Within r²SCAN, Hf2CN (space group R-3m) is found to have a mean phonon frequency (Hf) of 150 cm-1, a mean phonon frequency (C) of 598 cm-1 and a mean phonon frequency (N) of 473 cm-1.
Within r2SCAN+rVV10, Ag$_{2}$BaSiSe$_{2}$S$_{2}$ (space group C2) is found to have a mean phonon frequency (Ag) of 70 cm-1, a mean phonon frequency (Ba) of 81 cm-1, a mean phonon frequency (Si) of 376 cm-1, a mean phonon frequency (Se) of 142 cm-1 and a mean phonon frequency (S) of 237 cm-1.
Within r²SCAN, LiRuF6 (space group R-3) is found to have a mean phonon frequency (Li) of 313 cm-1, a mean phonon frequency (Ru) of 290 cm-1 and a mean phonon frequency (F) of 323 cm-1.
KC$_{3}$O$_{5}$N$_{4}$H (space group P$\bar{1}$) was studied in r²SCAN, where its mean phonon frequency (K) equals 116 cm-1, its mean phonon frequency (C) equals 907 cm-1, its mean phonon frequency (O) equals 484 cm-1, its mean phonon frequency (N) equals 792 cm-1 and its mean phonon frequency (H) equals 1657 cm-1.
Within r²SCAN, Zn$_{2}$VO$_{7}$P (space group Cm) is found to have a mean phonon frequency (Zn) of 159 cm-1, a mean phonon frequency (V) of 408 cm-1, a mean phonon frequency (P) of 631 cm-1 and a mean phonon frequency (O) of 477 cm-1.
Within r²SCAN, AlNiS$_{2}$ (space group I2$_{1}$2$_{1}$2$_{1}$) is found to have a mean phonon frequency (Ni) of 143 cm-1, a mean phonon frequency (Al) of 320 cm-1 and a mean phonon frequency (S) of 287 cm-1.
IrFeSrO$_{5}$ (space group P$\bar{1}$) was studied in r2SCAN+U, where its mean phonon frequency (Sr) equals 135 cm-1, its mean phonon frequency (Fe) equals 273 cm-1, its mean phonon frequency (Ir) equals 193 cm-1 and its mean phonon frequency (O) equals 434 cm-1.
SiO2 (space group Cc) was studied in r²SCAN, where its mean phonon frequency (Si) equals 614 cm-1 and its mean phonon frequency (O) equals 540 cm-1.
Within r²SCAN, Pt$_{2}$MgAgO$_{6}$ (space group Cmmm) is found to have a mean phonon frequency (Ag) of 172 cm-1, a mean phonon frequency (Mg) of 221 cm-1, a mean phonon frequency (Pt) of 197 cm-1 and a mean phonon frequency (O) of 497 cm-1.
Sn$_{4}$Zr$_{5}$ (space group P6$_{3}$/mcm) was studied in r²SCAN, where its mean phonon frequency (Zr) equals 153 cm-1 and its mean phonon frequency (Sn) equals 134 cm-1.
Within r²SCAN, sodalite-type Al$_{6}$Cd$_{4}$O$_{12}$Te is found to have a mean phonon frequency (Cd) of 117 cm-1, a mean phonon frequency (Al) of 485 cm-1, a mean phonon frequency (O) of 481 cm-1 and a mean phonon frequency (Te) of 110 cm-1.
calcite LuBO$_{3}$ was studied in r²SCAN, where its mean phonon frequency (Lu) equals 127 cm-1, its mean phonon frequency (B) equals 899 cm-1 and its mean phonon frequency (O) equals 496 cm-1.
Within r2SCAN+U, Ba3CoTa2O9 (space group P-3m1) is found to have a mean phonon frequency (Ba) of 110 cm-1, a mean phonon frequency (Co) of 195 cm-1, a mean phonon frequency (Ta) of 183 cm-1 and a mean phonon frequency (O) of 401 cm-1.
Within r2SCAN+U, CoPtRuO6 (space group P-31c) is found to have a mean phonon frequency of 373 cm-1, a Debye temperature of the mean phonon frequency of 715 K, a widest phonon gap of 78 cm-1, a zero point energy of 69.3 meV/atom and an isochoric specific heat at 298 K of 0.373 J/(g K).
Within r2SCAN+rVV10, Bi$_{2}$Te$_{2}$S (space group P2$_{1}$/m) is found to have a mean phonon frequency (Bi) of 65 cm-1, a mean phonon frequency (Te) of 86 cm-1 and a mean phonon frequency (S) of 200 cm-1.
MgZnS2 (space group I-42d) was studied in r²SCAN, where its mean phonon frequency (Mg) equals 264 cm-1, its mean phonon frequency (Zn) equals 146 cm-1 and its mean phonon frequency (S) equals 257 cm-1.